Calculated properties

GeKLi3O4 (P-1, triclinic); DFT-PBEsol; maximum distance from Ge to its first-shell neighbors 1.847 Å
ilmenite-type NaNbO3 (R-3); DFT-r2SCAN; elastic modulus C33 102.4 GPa; elastic modulus C44 31.09 GPa; Poisson's ratio νH in the Hill approximation 0.286; polycrystalline P-wave velocity 5.844 km s⁻¹; isotropic aggregate VS 3.199 km s⁻¹; elastic Debye temperature θD 454.0 K
Rh2TiZn (Fm-3m, cubic); DFT (LDA); average volume per atom 13.3 Å^3/atom
MgVO2S (P4/mmm); MACE-MPA-0 (machine-learned potential); elastic modulus C44 9.50 GPa; Poisson's ratio νH in the Hill approximation 0.319
spinel MgGa2O4 (Fd-3m); DFT-PBEsol (remark: doubtful: it includes the strain energy of another functional's geometry); relative energy E_rel (reference: Imma structure) 4.05 meV/atom
ZnSiN2 (zinc silicon nitride) (P3m1, trigonal); DFT-PBEsol; orientationally averaged effective hole mass (harmonic average) 0.565 m_e
Ga2Se3TeTl2 (P3m1, trigonal); DFT (LDA); DOS near EF (about ±0.4 eV) 0.104 states/eV per atom
α-tungstia (P4/nmm, tetragonal), (001) in-plane biaxial strain of -1.5%; PET-OMat-S (machine-learned potential); lowest q = 0 optical phonon frequency ν_opt (minus sign if imaginary) -111.0 1/cm
GaInS2 (P-6m2, hexagonal), (0001) in-plane biaxial strain of +2.25%; PBE+D3(BJ); total energy per atom referenced to zero strain 7.261 meV/atom; mean in-plane stress (negative in compression) 2.236 GPa
Os (osmium) (P63/mmc, hexagonal); DFT-PBE; DOS near EF (about ±0.2 eV) 0.590 states/eV per atom; average Fermi velocity 7.996 10⁵ m/s
Al2NP (P-4m2, tetragonal); DFT-PBE (remark: without LO-TO splitting); highest phonon wavenumber at q = 0 (without LO–TO splitting) 508 1/cm
PbSi2 (C2/m, monoclinic); revPBE; DOS near EF (about ±0.2 eV) 0.093 states/eV per atom
rock salt aluminum monophosphide; PET-OMAD-S (machine-learned potential) (remark: without LO-TO splitting); highest phonon wavenumber at q = 0 (without LO–TO splitting) 245 1/cm; vs expt.: AlP (zincblende, F-43m): zone-centre TO phonon = 439.4 cm⁻¹ (single crystal)
AlB2N3 (P3m1, trigonal); DFT-PBE (remark: doubtful); DOS near EF (about ±0.4 eV) 0.178 states/eV per atom
CSi7 (R3, rhombohedral), (0001) in-plane biaxial strain of +1.6%; PET-MAD-S 1.6 (machine-learned potential); average volume per atom 16.2 Å^3/atom
MoO6Te (P4/mmm, tetragonal), under 4.5 GPa; CHGNet 0.3.0 (machine-learned potential); average volume per atom 13.8 Å^3/atom
GeO4Si (Cm, monoclinic), -3% (100) biaxial strain, out-of-plane dimension fixed; DFT-PBE; mean nearest-neighbor separation 1.667 Å; distance from silicon to the closest atom in its first coordination shell 1.627 Å; maximum distance from Si to its first-shell neighbors 1.650 Å
H4MgO4Zn (C2/m, monoclinic); PBE+D3(BJ); average volume per atom 8.1 Å^3/atom
Br2PPb2Rb (P-6m2, hexagonal), (0001) in-plane biaxial strain of -1%; DFT-r2SCAN; lowest q = 0 optical phonon frequency ν_opt (minus sign if imaginary) 37.04 1/cm
orthorhombic magnesium silicon nitride, (010) in-plane biaxial strain of +2%; DFT-PBEsol; maximum distance from Mg to its first-shell neighbors 2.150 Å; lattice strain Δd/d0 of the (010) planes -1.610 %
TiSe2 (titanium(IV) selenide), atomically thin sheet; DFT-PBE; vacuum work function 5.34 eV
InN4Sc2Y (I4/mmm, tetragonal); PET-OMAD-S (machine-learned potential) (remark: without LO-TO splitting); highest phonon wavenumber at q = 0 (without LO–TO splitting) 546 1/cm
KLiN2Sn (P-4m2, tetragonal), (100) in-plane biaxial strain of -1%; DFT-PBEsol; average volume per atom 16.7 Å^3/atom
Co5Ir (Amm2, orthorhombic), (100) in-plane biaxial strain of -2%; DFT-PBE; maximum distance from Co to its first-shell neighbors 2.567 Å; lattice strain Δd/d0 of the (100) planes 1.262 %
Tl3BiSe3 (R3m); PW91; theoretical direct gap Eg,dir 1.000 eV
Ca3O6S (P21/m, monoclinic); rev-vdW-DF2; theoretical direct gap Eg,dir 3.499 eV
KLi2NaSe2 (P4mm, tetragonal), +2% (001) biaxial strain, out-of-plane dimension fixed; PBE0@PBE; theoretical direct gap Eg,dir 3.604 eV
NiPtSi2 (Pmn21, orthorhombic); DFT-PBE; formation enthalpy -0.58 eV atom⁻¹
Al2BaO6Sn (P4/mmm, tetragonal); rSCAN; DOS near EF (about ±0.2 eV) 0.190 states/eV per atom
SrCaO2 (R-3m); HSE06@PBE; theoretical E_gap 5.18 eV
MgO2Zn (R-3m, rhombohedral); PBE+D3(BJ); polycrystalline shear modulus in the Voigt-Reuss-Hill approximation 84.92 GPa; Young's modulus (Voigt–Reuss–Hill average) 215.7 GPa; relative energy E_rel (reference: I-42d structure) -94.42 meV/atom
ReSeTe (P63mc, hexagonal); PW91 (remark: doubtful: it includes the strain energy of another functional's geometry); formation enthalpy 0.09 eV atom⁻¹